the homogeneous gas reaction in which Al(C<sub>2</sub>H<sub>5</sub>)<sub>3</sub> and AlH<sub>3</sub> swap ligands to yield AlH(C<sub>2</sub>H<sub>5</sub>)<sub>2</sub> and AlH<sub>2</sub>(C<sub>2</sub>H<sub>5</sub>) was studied in transition-state theory with Eckart tunneling on ωB97M-V//ωB97X-D3(BJ) (remark: not checked against measurements; in ωB97M-V at 300 °C it's limited by collisions, so only an upper bound; overstated, as the saddle lies below the reactants; the pair may be trapped as a complex), where its base-10 logarithm of the high-pressure-limit probability of reaction per collision at 100 °C equals 0.0, its base-10 logarithm of the high-pressure-limit probability of reaction per collision at 200 °C equals 0.0, its base-10 logarithm of the high-pressure-limit probability of reaction per collision at 300 °C equals -0.1 and its base-10 logarithm of the high-pressure-limit probability of reaction per collision at 400 °C equals -0.4.
An In atom (bonded to 5 O; 3.10 Å from the defect) at interstitial H (charge +1; as a hydroxyl; nearest metals In at 2.6 Å, In at 2.6 Å, In at 2.6 Å, In at 3.1 Å and In at 3.5 Å) in amorphous form of In<sub>2</sub>O<sub>3</sub> was studied in DFT-r2SCAN (remark: such values missed their lab check, which had only other elements; a learned potential made the glass), where its ¹¹⁵In quadrupole coupling C_Q (eQV_zz/h) equals 219 MHz and its asymmetry η<sub>Q</sub> of the quadrupole coupling tensor equals 0.69.
Within RPBE//rev-vdW-DF2, the reaction CCCH(O)O* → CCCHO* + O* on Mo(321) is found to have an intrinsic activation energy of the surface step, from the adsorbed reactant of 0.07 eV.
Within LAK on r2SCAN geometries, an O atom (bonded to 3 In and 1 Zn at 2.15 to 2.24 Å) in amorphous indium zinc oxide with an atomic In:Zn ratio of 5:1 (quenched, defect-free, sample ID 1) (remark: such values missed their lab check; a learned potential made the glass) is found to have a ¹⁷O quadrupole coupling constant (C_Q) of 1.88 MHz.
an adatom of Se on the S face on free-standing monolayer MoSSe (Janus 2H) was studied in rev-vdW-DF2 (remark: not checked against measurements), where its formation energy for q = 0 with μ_Se = E(bulk Se) equals 1.17 eV.
the isolated neutral S–Cl diatomic system (lowest-energy electronic solution found, classical scattering integral over the repulsive part of the pair potential, energy as E<sub>CM</sub>) was studied in scalar-relativistic LDA (remark: not checked against measurements), where its cross section for momentum transfer at an energy of 100 eV equals 3.21 Å², its cross section for momentum transfer at an energy of 300 eV equals 1.83 Å², its cross section for momentum transfer at an energy of 1000 eV equals 0.794 Å² and its cross section for momentum transfer at an energy of 3000 eV equals 0.340 Å².
Within DFT-r2SCAN, interstitial H near the interface of SiO<sub>2</sub> on the polar faces of 4H-SiC (2.0 Å into the amorphous SiO2 from interface 2, the C face, (000-1), of 4H-SiC against SiO2, bonded to 1 O at charge +1, bonded to 1 C at charge -1) (remark: one site in one model; its depth differs with its charge; the same calculation in HSE06 missed its lab check) is found to have a (+1/-1) charge transition level above the VBM of 4H-SiC of 0.88 eV.
Within r2SCAN-D4/SMD//B3LYP-D4, the wet-chemical oxidation of the Si-H bond in a SiH(GeH<sub>3</sub>)F-H cluster representing SiGe by aqueous HO<sub>2</sub>⁻ (1 M etchant, +3 explicit H2O, multi-step oxidation) (remark: this method missed its lab check) is found to have a reactant-complex free energy at 25 °C, referenced to the free reactants of 21.4 kJ/mol, a relative Gibbs energy of the intermediate adduct (25 °C, separated reactants taken as zero) of -36.9 kJ/mol, a G<sub>rel</sub> of TS2 (H–O formation + Si–H scission + O–O scission + H transfer, 25 °C, zero at isolated reactants) of -15.0 kJ/mol and a free energy of the product complex with respect to the isolated reactants at 25 °C of -458.1 kJ/mol.
Si-Sn bond breaking by HF<sub>2</sub>⁻(aq) in SiGeSn modeled as a SiH<sub>2</sub>(OH)-SnH<sub>3</sub> cluster (reactants plus 3 explicit H2O, etchant conc. 1 M, direct non-adduct route) was studied in DLPNO-CCSD(T)/CBS//B3LYP-D4 plus ωB97M-V/SMD solvation (remark: this method missed its lab check; the change with temperature is unreliable), where its decadic logarithm of the Eyring–Polanyi rate per bond in s⁻¹ at 80 °C with etchant at 1 mol dm⁻³ equals 1.2.
Within r2SCAN+rVV10 on rescaled rev-vdW-DF2 geometries, the O_Si defect 0.3 Å beneath the Ni/Si-terminated (111) surface of NiSi (cell edges b₀ < a₀ < c₀, O sits off the site in the optimized structure) (remark: the same calculation in rev-vdW-DF2 missed its lab check on pure metals) is found to have an E<sub>sub</sub> (O from H<sub>2</sub>O(g) − H<sub>2</sub>(g), Si to Si(s)) of 0.31 eV.
The reaction NH3(g) → NH2* + H* (dissociative adsorption) at two bonded surface atoms (bare Si and bare Si) on hydrogen-passivated silicon (110) surface outside the reaction site (surface cell area 1.25 nm²) was studied in transition-state theory on HSE06-D3(BJ)//r2SCAN+rVV10 with a CCSD(T) cluster correction (remark: r2SCAN+rVV10 missed its lab check on barriers), where its log10 of the rate in s⁻¹ per unoccupied site for gas-phase reactant at 1 Torr crossing the barrier at 400 °C equals 4.5, its log10 of the rate in s⁻¹ per unoccupied site for gas-phase reactant at 1 Torr crossing the barrier at 600 °C equals 3.9, its log10 of the rate in s⁻¹ per unoccupied site for gas-phase reactant at 1 Torr crossing the barrier at 800 °C equals 3.6, its log10 of the rate in s⁻¹ per unoccupied site for gas-phase reactant at 1 Torr crossing the barrier at 1000 °C equals 3.5, its log10(k/s⁻¹) from the adsorbed state at 400 °C equals 5.0 and its log10(k/s⁻¹) from the adsorbed state at 600 °C equals 6.8.
Within rev-vdW-DF2, dissociation of adsorbed Si<sub>2</sub>Cl<sub>6</sub> into SiCl<sub>2</sub>SiCl<sub>3</sub>* and Cl* on Si-terminated CoSi<sub>2</sub>(111) (remark: this method missed its lab check) is found to have an intrinsic activation energy of the surface step, from the adsorbed reactant of 0.85 eV and an E<sub>TS</sub> − E(gas-phase reactant) of 0.36 eV.